Simulation summary

the gas-phase ligand exchange VOCl3 + Si2H6 → VH(O)Cl2 + SiH3SiH2Cl by transition-state theory with Eckart tunneling on CCSD(T)//ωB97X-D3(BJ) (remark: not checked against measurements; its basis overbinds saddles with such heavy atoms, so the barrier is probably too low) => log10 of the rate constant in cm³ molecule⁻¹ s⁻¹ (100 °C, high-pressure limit) -28.4, log10 of the rate constant in cm³ molecule⁻¹ s⁻¹ (200 °C, high-pressure limit) -25.4, log10 of the rate constant in cm³ molecule⁻¹ s⁻¹ (300 °C, high-pressure limit) -23.5, log10 of the rate constant in cm³ molecule⁻¹ s⁻¹ (400 °C, high-pressure limit) -22.1